ordered Nb2Te0.75Se0.25 in #107 | r2SCAN+D3(BJ)-ATM | ΔHf -0.42 eV atom⁻¹
MnRh2Al3 in #123, biaxially strained by +1.5% in the (001) plane | HISS | calculated energy band gap 0.00 eV
VMnAl2 in #216 | DFT (PBEsol) | incompressibility 178 GPa
AgAl2O3I in #8 | HSE06 hybrid DFT (remark: doubtful) | calculated energy band gap 0.30 eV
LiBeP in #216 | DFT (PBEsol) (remark: without LO-TO splitting) | highest optical phonon frequency at Γ 476 cm⁻¹
Rb2PdF5 in #123, biaxially strained by -2.4% in the (100) plane | rev-vdW-DF2 | cell volume per atom 19.0 Å^3/atom
NiSc in #63 | PBEsol+DMFT | largest long-lived d-shell local moment in the paramagnetic state 0.038 μ_B | largest instantaneous d-shell magnetic moment 0.986 μ_B | quasiparticle mass enhancement 1.083
dicalcium silicate in #70 | MS0 | conduction-band effective mass 0.47 m₀
In3GaP2Sb2 in #8 | HSE06 hybrid DFT | calculated energy band gap 0.33 eV
Zn3SeS2 in #9 | SevenNet-0+D3(BJ) (machine-learned potential) | cell volume per atom 20.5 Å^3/atom
L12 TiCo3 in Pm-3m | RPA@PBEsol (remark: doubtful: it includes the strain energy of another functional's geometry) | ΔHf -0.21 eV atom⁻¹
Ge3S5Te in #157 | r2SCAN+rVV10 | softest optical mode frequency at q = 0 (negative if unstable) 90.44 cm⁻¹